Calculated properties

We ran optB88-vdW//rev-vdW-DF2 on CH$_{2}$C on O/Ir(111) at an O precoverage of 7.8 atoms/nm² (1.03 nm² cell) (remark: the same calculation in rev-vdW-DF2 missed its lab check on clean surfaces) and found that its formation energy with CH$_{4}$(g) and H$_{2}$(g) as reference states is 2.51 eV and its change in adsorbate binding energy from the clean surface (positive = weakened, negative = strengthened) is 1.08 eV. We ran HSE06 (relaxed in HSE06) on interstitial O in amorphous In-Ga-Zn-O with an In:Ga:Zn atomic ratio of 1:2:1 (at a site where it rests at charge 0 as a peroxide ion, with O bonded to Ga at 1.91 Å, Zn at 1.94 Å, and O bonded to Ga at 1.87 Å, Fermi level at the conduction band minimum, against ½O2) (remark: a learned potential made the glass; not checked against measurements, and a related check on crystals missed; one site in one model) and found that its formation energy in charge state 0 is 0.96 eV, its formation energy in charge state -1 is -0.04 eV and its formation energy in charge state -2 is -1.36 eV. When CH$_{2}$CHCHCHO on Rh(211) is calculated with rev-vdW-DF2 (remark: this method missed its lab check), the formation energy relative to CH$_{4}$(g), H$_{2}$O(g) and H$_{2}$(g) is 2.55 eV. When atomic H adsorbed on Mo(110) precovered with 4.5 N(CH3)2 per nm² (1.12 nm² cell) is calculated with optB88-vdW//rev-vdW-DF2 (remark: the same calculation in rev-vdW-DF2 missed its lab check on clean surfaces), the ΔE$_{f}$ (vs. H$_{2}$(g)) is -0.67 eV and the change in adsorbate binding energy from the clean surface (positive = weakened, negative = strengthened) is 0.01 eV.